DFT results

| Crystal | Functional | Mean surface energy of the equilibrium morphology [J m⁻²] | Dominant facet family's share of the equilibrium crystal shape (ECS) area [%] | ECS flatness | Elongation ratio of the Wulff shape | Sphericity Ψ of the equilibrium particle shape | E_f of a 5 nm nanoparticle [eV atom⁻¹] |
|---|---|---|---|---|---|---|---|
| post-perovskite CaRhO3 | r²SCAN | 1.30 | 44 | 1.12 | 1.12 | 0.88 | -1.796 |